Simulation summary

nickel-terminated CsCl-type NiAl(111) with an atomically flat, uncontaminated surface, primitive in-plane cell by PBEsol + Boltzmann transport (remark: the same calculation in r2SCAN missed its lab check on pure metals) → diffusivity of surface scattering, 1 - p (0 if perfectly specular) 0.774, (ρ − ρ<sub>bulk</sub>)·d per surface of a thick film 12.12 μΩ cm nm, fraction of drift momentum lost in electron scattering, 1 - p, before relaxation (0 if specular) 0.776, thickness-normalised excess resistivity Δρ·d for one surface of a thick film, 100% diffuse scattering 15.65 μΩ cm nm
face-centred cubic copper with a clean, flat (210) surface, primitive in-plane cell by r²SCAN + Boltzmann transport (remark: this method missed its lab check) → diffusivity of surface scattering, 1 - p (0 if perfectly specular) 0.498, thickness-normalized surface resistivity contribution, Δρ·t per surface, thick film, current-direction average 6.32 μΩ cm nm, dρ/d(1/t) per surface in the thick-film limit, J ∥ [001] 7.46 μΩ cm nm, dρ/d(1/t) per surface in the thick-film limit, J ∥ [1-20] 5.19 μΩ cm nm, fraction of drift momentum lost in electron scattering, 1 - p, before relaxation (0 if specular) 0.510, thickness-normalised excess resistivity Δρ·d for one surface of a thick film, 100% diffuse scattering 12.70 μΩ cm nm
hcp Ru(10-10) with an ordered adlayer of one H atom per primitive surface cell, cut with its top layer 0.78 Å above the next, primitive surface cell by LAK + Boltzmann transport (remark: the same calculation in r2SCAN missed its lab check; the layer's order was imposed; the layer has no moiré or disorder to scatter from) → diffusivity of surface scattering, 1 - p (0 if perfectly specular) 0.366, thickness-normalized surface resistivity contribution, Δρ·t per surface, thick film, current-direction average 2.47 μΩ cm nm, dρ/d(1/t) per surface in the thick-film limit, J ∥ [1-210] 2.78 μΩ cm nm, dρ/d(1/t) per surface in the thick-film limit, J ∥ [0001] 2.17 μΩ cm nm
bcc Mo(100) with one adsorbed Mo atom per cell, A = 159 Å² per surface cell by LAK + Boltzmann transport (remark: the same calculation in r2SCAN missed its lab check; the bare face reconstructs in this cell) → diffusivity of surface scattering, 1 - p (0 if perfectly specular) 0.732, (ρ − ρ<sub>bulk</sub>)·d per surface of a thick film 9.84 μΩ cm nm, non-specular (diffuse) scattering cross section per defect 15.6 Å², resistivity-thickness product increment from surface defects, per unit areal density (1 nm⁻²), referenced to the clean surface 2.10 μΩ cm nm
F adatom on CsCl-type RuAl(110), one per surface cell, A = 101 Å² per surface cell by r²SCAN + Boltzmann transport (remark: this method missed its lab check on pure metals) → diffusivity of surface scattering, 1 - p (0 if perfectly specular) 0.549, thickness-normalized surface resistivity contribution, Δρ·t per surface, thick film, current-direction average 5.99 μΩ cm nm, dρ/d(1/t) per surface in the thick-film limit, J ∥ [001] 1.99 μΩ cm nm, dρ/d(1/t) per surface in the thick-film limit, J ∥ [1-10] 9.98 μΩ cm nm, non-specular (diffuse) scattering cross section per defect 13.9 Å², resistivity-thickness product increment from surface defects, per unit areal density (1 nm⁻²), referenced to the clean surface 1.51 μΩ cm nm